Computed values

We ran r2SCAN+rVV10 on originally adsorbate-free Si(111) in the (2×2) adatom/rest-atom reconstruction, with 11.7 I nm⁻² added by adsorption (lateral cell area of 1.53 nm²) (remark: a rebuilt layer, which a real surface needn't reach) and found that its initial-state mean Bader charge of the surface silicon atoms that go on to bond 1 added I is 0.03 e, its post-modification mean Bader charge of surface Si bound to 1 added I is 0.28 e, its pre-modification average Si–Si back-bond distance (bonds that remain unbroken) at surface Si sites that bind 1 added I is 2.384 Å and its mean bond distance from surface Si carrying 1 added I to its back-bonded Si neighbors, intact bonds, after modification is 2.390 Å.

When hydroxylated α-Al2O3(1-102), with 4.1 terminal OH and 4.1 bridging OH per nm², after adsorbing 0.8 HCl per nm² (1.22 nm² cell) is calculated with r2SCAN+rVV10 (remark: from a provisional projection; the starting surface has a lower form), the mean ICOHP per Cl–Al bond, added Cl with 1 Al neighbours is -5.49 eV and the ICOBI bond index of the Cl–Al bonds, averaged over added Cl with Al coordination number 1 is 0.59.

When an ordered monolayer of the amine C12H27N (R-NH2 → RNH2*, R = dodecyl) on bare tetragonal SrTiO3(001), TiO2-ended (3.3 molecules per nm², 1 per cell) is calculated with BEEF-vdW on rev-vdW-DF2 geometries (remark: not checked against measurements), the SAM formation energy per molecule vs the unfunctionalized surface and gas-phase precursor (negative if exothermic) is -1.70 eV.

We ran TASK on r2SCAN geometries on GaSb (F-43m) at a substitutional Hg doping level of 5.5×10²⁰ cm⁻³ (Ga-site dopant fraction x = 3.12%) (periodic dopant array, charge state q = 0, cell fixed to the undoped r2SCAN+rVV10 lattice, no SOC) (remark: not checked against measurements) and found that its hole Fermi energy (Ev − EF) with the acceptors replaced by host atoms and their holes compensated by jellium is 0.272 eV.